Al2B5 (space group R-3m, #166)
functional: DFT (r2SCAN)
calculated density: 3.00 g/cm^3
energy relative to the most stable decomposition products: 369 meV per atom
cohesive energy: 5.14 eV per atom
N(E_F): 0.16 per eV per atom